## tetragonal Rh4Zr4Zn3Mg (I4mm, no. 107), [001] axis strained by -2.4%, remaining dimensions unchanged
r2SCAN results
mean distance to the nearest neighbour: 2.698 Å
shortest distance from Zr to its first shell of neighbours: 2.726 Å
longest distance from Zr to its first shell of neighbours: 3.521 Å

## hexagonal WMo3N4 (P-6m2, no. 187), under uniaxial strain of -1.6% in the [11-20] direction
AM05 results
density of states within about 0.2 eV of the Fermi level: 0.507 states/eV per atom

## monoclinic BiBa2SbO6 (C2/m, no. 12), under uniaxial strain of +3% in the [100] direction
BLYP+D3 results
energy relative to the unstrained cell: 6.198 meV/atom
uniaxial stress, positive in tension: 3.828 GPa

## rhombohedral La2AsTe (R-3m, no. 166), -0.5% equibiaxial strain in (11-20)
r2SCAN+SOC results
density of states within about 0.2 eV of the Fermi level: 0.437 states/eV per atom
mean Fermi velocity: 5.438 10⁵ m/s
energy relative to the unstrained cell: 0.593 meV/atom
mean in-plane stress, positive in tension: -0.597 GPa